{"compound": "Sc4AgZn3", "space_group": "P4/mmm", "method": "r2SCAN", "interband ε2 (0.5 eV)": 38, "interband ε2 (0.75 eV)": 21, "interband ε2 (1 eV)": 14, "interband ε2 (1.25 eV)": 16, "interband ε2 (1.5 eV)": 17, "interband ε2 (2 eV)": 13}